First-principles data

Task: estimate the r²SCAN+rVV10 result for a neutral La-on-Ni antisite (LaNi) (site 1 of 5) in orthorhombic Ni10ScLa [No. 47] (24 atoms/cell).
Answer: density of states within about 0.4 eV of the Fermi level 0.857 states/eV per atom, spin polarisation near the Fermi level -35.28 %, net spin moment of the cell 4.668 μB and largest spin moment on one atom 0.478 μB

Task: estimate the HSE06 result for neutral antisite Y on the Mn sublattice in YMnCo4 [F-43m, #216] (24-site supercell).
Answer: density of states within about 0.4 eV of the Fermi level 0.352 states/eV per atom, spin polarisation near the Fermi level -7.50 %, net spin moment of the cell 37.21 μB and largest spin moment on one atom 4.123 μB

Task: estimate the HLE17 result for hexagonal TiHfAsP [No. 186].
Answer: density of states within about 0.4 eV of the Fermi level 0.445 states/eV per atom

Task: estimate the HISS result for hexagonal Al2Ni3Ca [No. 191].
Answer: density of states within about 0.4 eV of the Fermi level 0.260 states/eV per atom

Task: estimate the MS2 result for a neutral missing Pb atom (VPb) in rhombohedral PbInRh3S2 [No. 166] (28 atoms/cell).
Answer: density of states within about 0.4 eV of the Fermi level 0.426 states/eV per atom

Q: What does SCAN+rVV10 give for antiperovskite InNi3N?
A: The density of states within about 0.4 eV of the Fermi level is 0.374 states/eV per atom.

Q: What does SOGGA give for ZrTiSiGeTe2 [Pmm2]?
A: The density of states within about 0.4 eV of the Fermi level is 0.298 states/eV per atom and the energy of mixing from ZrTiGe2Te2 and ZrTiSi2Te2 in the P4mm structure is 8.158 meV/atom.

Q: What does r2SCAN give for a neutral Cu vacancy (site 1 of 6) in Ag2Cu3In [P3m1] (48-atom cell)?
A: The density of states within about 0.4 eV of the Fermi level is 0.306 states/eV per atom.

Q: What does PBEsol give for tetragonal MnIrO4 [No. 109]?
A: The density of states within about 0.4 eV of the Fermi level is 0.447 states/eV per atom and the largest spin moment on one atom is 2.226 μB.

Task: estimate the r²SCAN+SOC result for monoclinic In2Ti7ScC4P2 [No. 8] (two solute atoms near each other).
Answer: density of states within about 0.4 eV of the Fermi level 0.477 states/eV per atom

Q: What does HSE06 give for a neutral missing Zn atom (VZn) (5-fold site) in tetragonal GaZn3Au4Ba2 [No. 115] (30 atoms/cell)?
A: The density of states within about 0.4 eV of the Fermi level is 0.374 states/eV per atom.

Task: estimate the PBEsol result for orthorhombic GaTa5Si2 [No. 69].
Answer: density of states within about 0.4 eV of the Fermi level 0.289 states/eV per atom

Task: estimate the LDA result for a Se substitutional on N (SeN) (5-fold site) in tetragonal Ta4N5 [No. 87] (site fraction 1/20).
Answer: density of states within about 0.4 eV of the Fermi level 0.206 states/eV per atom

Q: What does PBEsol give for tetragonal ZnRu2V [No. 123]?
A: The density of states within about 0.4 eV of the Fermi level is 0.707 states/eV per atom.

Q: What does HSE06 give for BaCaZn [P4/nmm]?
A: The density of states within about 0.4 eV of the Fermi level is 0.811 states/eV per atom.

Q: What does r2SCAN give for a neutral missing Ca atom (VCa) (8-fold site) in triclinic Sn3IrCa3 [No. 2] (28 atoms/cell)?
A: The density of states within about 0.4 eV of the Fermi level is 0.460 states/eV per atom.

Task: estimate the r2SCAN result for cubic Laves phase Rh2Ca.
Answer: density of states within about 0.4 eV of the Fermi level 0.987 states/eV per atom

Q: What does HSE06 give for a Ge substitutional on Si (GeSi) in trigonal Al3MnSc3Si2 [No. 157] (site fraction 1/6) (remark: not the ground state)?
A: The density of states within about 0.4 eV of the Fermi level is 0.410 states/eV per atom, the spin polarisation near the Fermi level is -16.20 %, the net spin moment of the cell is 8.971 μB and the largest spin moment on one atom is 3.550 μB.

Task: estimate the LDA result for a Pb substitutional on Pd (PbPd) (11-fold site) in hexagonal Pd2Ge (16.7% Pb doping).
Answer: density of states within about 0.4 eV of the Fermi level 0.370 states/eV per atom

Task: estimate the r2SCAN result for V2Mn3Al [P4/mmm] (remark: doubtful).
Answer: density of states within about 0.4 eV of the Fermi level 0.541 states/eV per atom, spin polarisation near the Fermi level -57.17 % and largest spin moment on one atom 2.048 μB

Q: What does WC give for Ag substituting for Si in B20 NiSi [P213] (1 in 16)?
A: The density of states within about 0.4 eV of the Fermi level is 0.330 states/eV per atom.

Task: estimate the mBEEF result for a Sn substitutional on Ga (SnGa) in cubic GaZnIr2 [No. 225] (site fraction 1/8) (remark: doubtful).
Answer: density of states within about 0.4 eV of the Fermi level 0.269 states/eV per atom

Task: estimate the PBEsol result for a neutral Au-on-Ag antisite (AuAg) (site 3 of 3) in orthorhombic BiAg3Au4 [No. 51] (32 atoms/cell) (remark: doubtful).
Answer: density of states within about 0.4 eV of the Fermi level 0.279 states/eV per atom

Q: What does AM05 give for a neutral missing Hf atom (VHf) in tetragonal Rh2HfY2 [No. 127] (30 atoms/cell)?
A: The density of states within about 0.4 eV of the Fermi level is 0.741 states/eV per atom.